Simulation summary

Ta5Mn4Fe (P4/mmm), (110) surface, 8.6 Å film by HISS (remark: doubtful) => work function Φ 4.7 eV
(11-20)-oriented In2TeSe surface (R-3m), t_film = 8.5 Å by DFT (r2SCAN) => work function Φ 4.4 eV
ZrS2 (zirconium disulfide), phosphorus on the sulfur site (P(S)) in a sheet, 1 out of 24 by DFT-PBEsol (remark: doubtful) => work function Φ 6.4 eV
Zn2Ag8Sc, slab cut parallel to the (110) plane, around 8 Å in thickness, indices relative to the ordered structure's axes by rev-vdW-DF2 => work function Φ 4.6 eV
(001)-oriented VTaSi surface (Pnma), t_film = 15.7 Å by DFT (LDA) => work function Φ 4.3 eV
(101)-oriented Mo3Nb2Ta surface (P4/mmm), t_film = 9.1 Å by hybrid DFT (HSE06) => work function Φ 3.7 eV
(110)-oriented Au4RhSc5 surface (P4/mmm), t_film = 4.7 Å by DFT-PBEsol => work function Φ 3.7 eV
(100)-oriented Cu2Pd5Sb surface (I4/mmm), t_film = 8.1 Å by DFT (r2SCAN) => work function Φ 4.8 eV